formula & symmetry & case & theory & result \\
\hline
Hf$_2$PtSi$_2$ & Immm & - & DFT (PBEsol) & density of states within about 0.2 eV of the Fermi level 0.496 states/eV per atom; shear modulus (Hill average) 104.2 GPa; Young's modulus (Hill average) 264.0 GPa; Poisson's ratio (Hill average) 0.266; longitudinal speed of sound in a polycrystal 5.122 km/s; transverse speed of sound in a polycrystal 2.892 km/s \\
Hg$_3$Zn$_3$S$_4$Se$_2$ & P3m1 & uniaxial [11$\bar{2}$0] strain of +1.5% & DFT (r2SCAN) & volume 23.9 Å³/atom \\